Computed values

## reaction 5 Al(C2H5)3(g) + TiI4(g) → TiAl(s) + 4 Al(C2H5)2I(g) + 7/2 C2H4(g) + 7/2 C2H6(g)
ωB97M(2) with measured sublimation enthalpies and rev-vdW-DF2's formation energy of the solid results
remark: the same calculation in ωB97M-V missed its lab check
reaction enthalpy at 298 K: -0.73 eV

## the reaction Ni(EtCp)2(g) + 2/3 Si3H8(g) → NiSi2(s) + 2 cyclo[C(CCH2)CHCHCHCH](g) + 17/3 H2(g)
ωB97M(2) with measured sublimation enthalpies and rev-vdW-DF2's formation energy of the solid results
remark: the same calculation in ωB97M-V missed its lab check
reaction enthalpy at 298 K: 4.54 eV

## TiBr<sub>4</sub>(g) + 2 SiCl<sub>4</sub>(g) + 6 H<sub>2</sub>(g) → TiSi<sub>2</sub>(s) + 4 HBr(g) + 8 HCl(g)
ωB97M-V with measured sublimation enthalpies and rev-vdW-DF2's formation energy of the solid results
remark: this method missed its lab check
reaction enthalpy at 298 K: 8.03 eV

## reaction [CoCl2]2(g) + 2 SiH2Cl2(g) → Co2Si(s) + SiCl4(g) + 4 HCl(g)
ωB97M-V with measured sublimation enthalpies and rev-vdW-DF2's formation energy of the solid results
remark: this method missed its lab check
reaction enthalpy at 298 K: -2.05 eV

## the reaction Ti(CH3)Cl3(g) + 9/2 [Al(CH3)2Cl]2(g) → Al3Ti(s) + 6 Al(CH3)Cl2(g) + 13 CH3(g)
ωB97M-V with measured sublimation enthalpies and rev-vdW-DF2's formation energy of the solid results
remark: this method missed its lab check
reaction enthalpy at 298 K: 27.47 eV

## reaction PtCl2(CO)2(g) + H2(g) → Pt(s) + 2 CO(g) + 2 HCl(g)
ωB97M(2) with measured sublimation enthalpies results
remark: the same calculation in ωB97M-V missed its lab check
reaction enthalpy at 298 K: 0.40 eV

## reaction Rh(EtCp)(chd)(g) + 26 H2O(g) → Rh(s) + 13 CO2(g) + 69/2 H2(g), chd: 1,3-cyclohexadiene
ωB97M(2) with measured sublimation enthalpies results
remark: the same calculation in ωB97M-V missed its lab check
reaction enthalpy at 298 K: 10.37 eV

## reaction Ru(Me-amd)2(CO)2(g) + 6 Al(CH3CH(CH2)CH3)3(g) → RuAl6(s) + 6 CH3CH(CH3)CH3(g) + 25/2 CH3C(CH2)CH3(g) + 2 CH3CHNCH3(g) + 2 CO(g) + 2 NH3(g), Me-amd: N,N'-dimethylacetamidinate
ωB97M(2) with measured sublimation enthalpies and rev-vdW-DF2's formation energy of the solid results
remark: the same calculation in ωB97M-V missed its lab check
reaction enthalpy at 298 K: 2.76 eV

## reaction RuOF4(g) + 3 HCOOH(g) → Ru(s) + 3 CO2(g) + H2O(g) + 4 HF(g)
ωB97M(2) with measured sublimation enthalpies results
remark: the same calculation in ωB97M-V missed its lab check
reaction enthalpy at 298 K: -6.15 eV

## reaction MoHCp(CO)3(g) + 1/2 (CH3)2NNH2(g) → Mo(s) + CpH(g) + 1/4 CH2CHCCH(g) + 1/2 CH3NCH2(g) + 3/2 CO2(g) + 1/2 HCN(g)
CCSD(T) with measured sublimation enthalpies results
reaction enthalpy at 298 K: 0.19 eV

## reaction [RuCl2(CO)3]2(g) + 13 SiH2Cl2(g) → Ru2Si3(s) + 10 SiHCl3(g) + 6 CO(g) + 8 H2(g)
ωB97M(2) with measured sublimation enthalpies and rev-vdW-DF2's formation energy of the solid results
remark: the same calculation in ωB97M-V missed its lab check
reaction enthalpy at 298 K: -2.07 eV

## reaction Ir(MeCp)(chd)(g) + 12 HCOOH(g) → Ir(s) + 24 CO(g) + 39/2 H2(g), chd: 1,3-cyclohexadiene
ωB97M-V with measured sublimation enthalpies results
remark: this method missed its lab check
reaction enthalpy at 298 K: 18.52 eV

## reaction Co(Me-amd)2(g) + Si2H6(g) → CoSi2(s) + 2 CH3NC(CH3)NCH2(g) + 4 H2(g), Me-amd: N,N'-dimethylacetamidinate
ωB97M-V with measured sublimation enthalpies and rev-vdW-DF2's formation energy of the solid results
remark: this method missed its lab check
reaction enthalpy at 298 K: -0.40 eV

## reaction 3 Mo(PF3)6(g) + SiH3CH3(g) → Mo3Si(s) + 18 PF3(g) + H2(g) + CH4(g)
ωB97M(2) with measured sublimation enthalpies and rev-vdW-DF2's formation energy of the solid results
remark: the same calculation in ωB97M-V missed its lab check
reaction enthalpy at 298 K: 7.41 eV

## the reaction Mo((CH3)3CN)2(N(CH3)2)2(g) + 4 Si2Cl6(g) → MoSi2(s) + 6 SiCl4(g) + 2 CH3C(CH2)CH3(g) + 4 HCN(g) + 5 H2(g)
ωB97M-V with measured sublimation enthalpies and rev-vdW-DF2's formation energy of the solid results
remark: this method missed its lab check
reaction enthalpy at 298 K: 3.55 eV

## the reaction Ru(Me-amd)2(CO)2(g) + SiH4(g) → RuSi(s) + 2 CH3NCCH2(g) + 2 HCN(g) + 2 CO(g) + 5 H2(g), Me-amd: N,N'-dimethylacetamidinate
ωB97M-V with measured sublimation enthalpies and rev-vdW-DF2's formation energy of the solid results
remark: this method missed its lab check
reaction enthalpy at 298 K: 5.47 eV